DFT results

Crystal	Symmetry	System	Method	Remark	Result
GaN	-	V_{N}–Mn_{Ga} center, total magnetic moment 3 μB for q = +2 and 4 μB for q = +1	HSE06	from an extrapolated curve; such barriers missed their lab check, and real ones can be far lower	classical electron trapping barrier from configuration-coordinate potential energy curves, defect charge +2 before capture 1.07 eV
θ-Al2O3	C2/m, #12	Si_{Al}–N_{O} center, charge 0, at a 4-fold site of O, Cs symmetry, local vibrational mode: the only one, shared by the defect's N and Si	r²SCAN	-	mode kinetic energy fraction on the defect N 0.62; mode kinetic energy fraction on the defect Si 0.22
TiAlN2	I41/amd, #141	bound He–vacancy pair, with the vacancy on the Al site,	r2SCAN+rVV10 on rescaled r2SCAN geometries	not checked against measurements; the lone vacancy reconstructs, with one Ti atom moved from its own site to a site of Al	log₁₀(N_vac/N_host) for a trapped He fraction of 0.5 at T = 100 °C -55.1; log₁₀(N_vac/N_host) for a trapped He fraction of 0.5 at T = 400 °C -30.5; log₁₀(N_vac/N_host) for a trapped He fraction of 0.5 at T = 800 °C -19.2
diffusion of the pair of substitutional B and a vacancy on Si sites along the Σ5 (310)[001] symmetric tilt grain boundary in fluorite CoSi2	-	-	RPBE	not checked against measurements	E_seg relative to the same defect in bulk CoSi2 (negative = bound) -2.09 eV
amorphous In-Ga-Zn oxide (In:Ga:Zn = 10:1:1)	-	Zn atom (bonded to 4 O; 3.96 Å from the defect) at interstitial H (charge -1; as H on metal; nearest metals In at 1.8 Å, Zn at 2.2 Å, In at 2.8 Å, In at 3.2 Å and In at 3.2 Å)	HSE06 on r2SCAN geometries	such values missed their lab check; a learned potential made the glass; usually not the lowest form at this charge; includes a lasting rearrangement of the glass	zinc-67 quadrupolar coupling C_Q 15.1 MHz
2H-MoS2	-	Bi_{Mo}	HSE06	this method missed its lab check on levels	PL peak position for radiative electron capture by the 0 charge state 0.87 eV
bare Mo(110)	-	C atom (bonded to 2 H, N and C; C-N 1.46 Å, C-C 1.53 Å; one of 2 alike) of intact adsorbed Hf(NEt2)4, coverage 0.65 per nm²	r2SCAN ΔSCF on r2SCAN+rVV10 geometries	not checked against measurements	initial-state part of the C 1s shift (relative to C bonded to 2 H, N and C in gaseous Hf(NEt2)4, a mean over 8 such atoms, after adding the adsorbate-free surface's work function) 1.40 eV
the gas-phase ligand exchange MoO2Cl2 + Ga(CH3)3 → MoO2(CH3)Cl + Ga(CH3)2Cl	-	-	ωB97M-V//ωB97X-D3(BJ)	-	Eckart transmission coefficient for the highest-energy transition state at 100 °C 1; Eckart transmission coefficient for the highest-energy transition state at 200 °C 1; Eckart transmission coefficient for the highest-energy transition state at 300 °C 1; Eckart transmission coefficient for the highest-energy transition state at 400 °C 1
amorphous In-Zn oxide (In:Zn = 2:1)	-	O atom (bonded to 3 In and 1 Zn; 2.66 Å from the defect) at an O vacancy holding one H (charge +1; as H on metal; the missing O was bonded to 4 In; nearest metals In at 1.9 Å, In at 2.1 Å, In at 2.4 Å, In at 2.6 Å and In at 3.3 Å)	r²SCAN	such values missed their lab check; a learned potential made the glass; the sign means little, as η is near 1	oxygen-17 quadrupolar coupling C_Q -2.41 MHz; asymmetry parameter η of the electric field gradient tensor 0.99
AuAl2	Fm-3m, #225	vacancy-mediated migration of Rh, replacing aluminum, with an aluminum-site vacancy as its partner	PBEsol on r2SCAN geometries	not checked against measurements	vacancy–solute binding energy, positive for attraction 1.24 eV
polar orthorhombic (Pca21) HfO2 with uncompensated vacancies on 3.12% of the O sites	-	clamped to the polar phase's (111) plane at 0% biaxial strain, in its own lowest orientation, Hf32O62 cell	PBEsol	not checked against measurements	film energy relative to the polar orthorhombic phase (Pca2_1) film 0.0 meV per formula unit
Co at the Mo(110)/bilayer graphene coincidence interface	-	solute density one per 1.12 nm², 16:22 coincidence cell, 6.2° rotation, graphene strained by -0.1% and -2.6%	r2SCAN+rVV10	not checked against measurements; an idealized interface, with no sites tried inside the graphene	lowest segregation energy, referenced to a substitutional site in bulk Mo (negative values favour segregation) -0.59 eV
α-cristobalite SiO2(101) at a hydroxyl coverage of 4.9 nm⁻² (one OH per silanol Si)	-	reaction O-H* + O-Zr(NMe2)3* → (O)2Zr(NMe2)2* + HNMe2 (later ligand exchange; following O-H* + Zr(NMe2)4 → O-Zr(NMe2)3* + HNMe2; the grafted Zr is bonded to one O and one OH of the surface), 1.63 nm² supercell	HSE06-D3(BJ)//r2SCAN+rVV10 with a ωB97M-V cluster correction	r2SCAN+rVV10 missed its lab check on barriers; the starting surface has a lower form	activation energy Ea 0.09 eV; reverse barrier from the adsorbed products 1.22 eV; effective barrier with desorption included (largest climb from any state to a later one along the reaction path) 0.88 eV
F at the Σ11 (332)[1-10] symmetric tilt grain boundary of fcc Cu	-	replacing Cu at the most open boundary site, coverage of one solute atom per 1.20 nm²	r²SCAN	this method missed its lab check	segregation energy relative to a substitutional site in bulk Cu (negative = favorable segregation) -0.52 eV
a-InGaZnO4 at a low density of 5.24 g/cm³	-	O atom (neighbours Zn at 1.96 Å (which has 4 O), In at 2.09 Å (4 O), In at 2.15 Å (5 O), Zn at 2.26 Å (4 O); 3.34 Å from the defect) at an O vacancy holding two H (charge 0; as two H on metals; the missing O was bonded to 1 In, 1 Ga and 1 Zn; nearest metals Ga at 1.7 Å, Zn at 2.0 Å, In at 2.6 Å, Zn at 3.0 Å and In at 3.6 Å)	r²SCAN	such values missed their lab check; a learned potential made the glass; includes a lasting rearrangement of the glass	oxygen-17 quadrupolar coupling C_Q 4.27 MHz; asymmetry parameter η of the electric field gradient tensor 0.12
epitaxial Al0.25Ga0.75N on GaN(0001) with no misfit strain relaxation	-	added F atom (bonded to 3 Ga at 2.19 Å; 1.6 Å into the GaN from the interface at the Ga face (0001) of GaN) at an N vacancy with added F (charge +2; 1.6 Å into the GaN from the interface at the Ga face (0001) of GaN) in a stack	HSE06	one small model of the interface; the alloy is an ordered stand-in	IAO-derived net atomic charge q(F) in the ground state -0.44 e
hexagonal BN	-	N_{B}–B_{N} center, at the measured lattice, charge -1, spin 1/2, about C1 symmetry, nucleus: B with 3 N at 1.41 to 1.43 Å, 2.37 Å from the atom with the most spin	HSE06	this charge is never the stable one; in a test radical the isotropic part was over 25% off the all-electron value	isotropic component of the boron-11 hyperfine interaction 2.61 MHz; b(¹¹B) (A∥ = a + 2b) 2.05 MHz
2H-WSe2	P63/mmc	interstitial Ti, with the pure elements as reservoirs	HSE06	a lower state may be missing; a hybrid suits this metal reservoir poorly; not checked against measurements	formation energy E_f of the defect with charge +2 for a Fermi level at the top of the valence band 0.10 eV
bare Ir(111)	-	C atom (bonded to H and 2 C) of intact adsorbed HfCp(NMe2)3, coverage 0.98 per nm²	RPBE ΔSCF on r2SCAN+rVV10 geometries	its lab check passed, but had no case like this; partly dissociated, with a bond stretched by over 18%	C 1s core-level binding energy relative to EF (calibrated against one experimental peak) 283.76 eV
boundary diffusion of F in hcp Ru along the (11-22)[1-100] symmetric tilt boundary	-	-	RPBE	the same calculation in r2SCAN missed its lab check	solute segregation energy from the preferred site in bulk ruthenium (negative for binding) -0.92 eV
3C-SiC	F-43m, #216	Ti_{C}, off-site Ti (Ti_i-vacancy-like), q = +1, spin moment 1 μB per defect, n_def = 1×10²⁰ cm⁻³, carrier scattering not included	PBEsol (partly with r2SCAN force constants) + T-matrix and Boltzmann transport	the same calculation in r2SCAN missed its lab check on dopants that give free carriers; the defect's scattering is probably a little low; leaves out scattering by the defect's spin or reorientation; may not be converged in the phonon mesh; from a small supercell, whose images affect the defect strongly; sensitive to a small gap between the defect's levels	LTC at 300 K with the defect modelled solely by changes in interatomic force constants 196 W/(m K)
aminated m-HfO2(001) with 3.8 bridging NH2/nm² and 3.8 bridging OH/nm²	-	surface Hf atom (bonded to 5 O and N, and to O of the adsorbate; 1.2 Å below the adsorbate-free surface's top heavy atom) beside intact adsorbed acetylacetone (enol), coverage = 0.95/nm2	r2SCAN+rVV10	the surface is metastable, as it has a lower form; at best metastable, as a reacted form is lower	shortest Hf–O bond length 1.99 Å; largest bonded Hf–O distance 2.24 Å; bonded Hf–N distance 2.22 Å; distance from surface Hf to the bonded O atom of the adsorbate 2.47 Å
reaction 5 AlH3(N(CH3)3)(g) + 2 NiCp(NO)(g) → Ni2Al3(s) + 2 AlCp(g) + 5 N(CH3)3(g) + 5/2 H2(g) + 2 NH3(g) + 2 H2O(g)	-	-	RPBE//rev-vdW-DF2	this method missed its lab check, putting depositions too far uphill	electronic energy change of the reaction, ΔE -8.76 eV; ΔrG at 200 °C, pi = 1 bar for every gas -12.20 eV; ΔrG at 300 °C, pi = 1 bar for every gas -13.03 eV; ΔrG at 400 °C, pi = 1 bar for every gas -13.85 eV
amorphous 3:1:1 indium-gallium-zinc oxide	-	O atom (bonded to 3 In and 1 Zn; to 3 In without the defect; 3.00 Å from the defect) at an O vacancy (charge +2; the missing O was bonded to 3 In and 1 Zn; nearest metals In at 2.5 Å, In at 2.6 Å, Zn at 2.7 Å, In at 2.9 Å and In at 3.4 Å)	r²SCAN	not checked against measurements; a learned potential made the glass; without the cell's charged background, about 0.2 eV higher per unit of positive charge; with the core hole its sign may differ	O 1s XPS binding energy shift (initial-state approximation) referenced to the mean of all O sites in the defect-free film 0.27 eV; initial-state contribution to the O 1s binding energy shift, referenced to the same atom with no defect present 0.67 eV
hydroxylated hexagonal La2O3(0001) surface at a coverage of 10.0 OH nm⁻²	-	surface O atom (bonded to H and 3 La, and to Zr of the adsorbate; donating an H bond to N; 0.1 Å below the adsorbate-free surface's top heavy atom) beside the adsorbed product of the step O-H* + Zr(NMe2)4 → O-Zr(NMe2)3* + HNMe2, coverage = 0.83/nm2	HSE06 ΔSCF on r2SCAN+rVV10 geometries	its lab check passed, but had no case like this; one of several forms of this termination; the surface is metastable, as it has a lower form; the product may have lower forms; a little less sure, as it converged slowly	O 1s core ionization energy (relative to the vacuum level of the surface with no adsorbate, calibrated using one experimental peak) 534.11 eV
amorphous 5:1:6 indium-gallium-zinc oxide	-	O atom (bonded to 3 In; 2.94 Å from the defect) at an O vacancy holding one H (charge +1; as H on metal; the missing O was bonded to 3 In and 1 Ga; nearest metals Ga at 1.7 Å, In at 2.4 Å, In at 2.4 Å, In at 2.8 Å and Zn at 3.5 Å)	r²SCAN	such values missed their lab check; a learned potential made the glass	oxygen-17 quadrupolar coupling C_Q 5.82 MHz; asymmetry parameter η of the electric field gradient tensor 0.49
amorphous Ga-Zn-O with Ga:Zn = 1:5	-	O atom (bonded to 1 Ga and 2 Zn; 1.65 Å from the defect) at interstitial H (charge -1; as a hydroxyl; nearest metals Zn at 2.3 Å, Zn at 2.4 Å, Zn at 2.5 Å, Ga at 2.5 Å and Zn at 2.7 Å)	r²SCAN	not checked against measurements; a learned potential made the glass; metals trap two of the electrons, and in HSE06 such forms are almost never as stable as charge +1; includes a lasting rearrangement of the glass; without the cell's charged background, about 0.2 eV higher per unit of positive charge; with the core hole its sign may differ	O 1s XPS binding energy shift (initial-state approximation) referenced to the mean of all O sites in the defect-free film 0.00 eV; initial-state contribution to the O 1s binding energy shift, referenced to the same atom with no defect present 0.52 eV
α-quartz GeO2	-	V_{O}, total magnetization (μB): 1 for q = +1, 0 for q = 0, metastable minimum for q = +1	DD-r2SCAN + one-dimensional multiphonon theory with HSE06 coupling	one charge is never the lowest (negative U); such values missed their lab check badly, and real capture can be far faster	direct NMP hole capture cross section, 300 K, charge state 0 7e-18 cm²
a single Sn adatom at a B step (with a triangular microfacet) of Ag(111)	-	-	r2SCAN+rVV10	the adatom is metastable, as it's lower once it enters or rearranges the surface	energy change for attachment to the step from the lower terrace, relative to the terrace site -0.704 eV
Al(CH3)3F_ads + WOF3_ads → Al(CH3)2F_ads + WO(CH3)F3_ads over W(110)	-	-	harmonic transition-state theory on r2SCAN+rVV10//rev-vdW-DF2	the same calculation in rev-vdW-DF2 missed its lab check on barriers; a bond is so stretched that an adsorbate may be little more than its pieces; a lower path, on which other bonds change too, may exist; further bonds break past the saddle	log10 of the reverse rate constant in s⁻¹ at 300 °C, per site at unit coverages -5.0
amorphous In-Zn-O with In:Zn = 1:2	-	O atom (bonded to 1 In and 3 Zn at 1.89 to 2.12 Å), defect-free, melt-quenched sample 7	LAK on r2SCAN geometries	such values missed their lab check; a learned potential made the glass	oxygen-17 quadrupolar coupling C_Q -0.89 MHz
CO2 adsorbate on a hydroxylated In2O3(111) surface (bixbyite structure) with a bridging OH coverage of 3.4 per nm²	-	molecularly adsorbed at 0.56 per nm²	r2SCAN+rVV10	a bond of the surface opens	Q_Bader(adsorbate), net -0.25 e; VL shift upon adsorption 0.26 eV